Simulation summary

| Formula | Symmetry | Theory | Spin-phonon shift at Γ [cm⁻¹] | Lowest optical vibration at Γ in either order [cm⁻¹] |
|---|---|---|---|---|
| tetragonal HKMn$_2$Te$_2$ | P4/mmm | r2SCAN+rVV10 | 75 | 72 |